First-principles data

With PBEsol, we obtain for AuCuGa₂O₄ in P6̄m2 an energy of formation of -1.30 eV per atom.

With PBEsol, we obtain for Hf3Zr2C4N in Cm an energy of formation of -1.22 eV per atom.

Calculations on Pb₃Si₄C₅Ge₂ in Cm with MACE-MPA-0 (machine-learned potential) yield an energy of formation of 0.42 eV per atom.

Calculations on Pb3ZrHf2O9 in P-3m1 with r2SCAN+rVV10 yield an energy of formation of -2.76 eV per atom.

With PBE, we obtain for MgZn2O3 in Cm (Cm order with 39% unlike pairs) an energy of formation of -1.84 eV per atom.

Calculations on NaAgSe in P4/nmm with MACE-MPA-0 (machine-learned potential) yield an energy of formation of -0.64 eV per atom.

With optB88-vdW, we obtain for BaGa₂H₂ in P3̄m1 (remark: doubtful: it includes the strain energy of another functional's geometry) an energy of formation of -0.51 eV per atom.

With PW91, we obtain for GeSiO4 in I-4 an energy of formation of -2.17 eV per atom.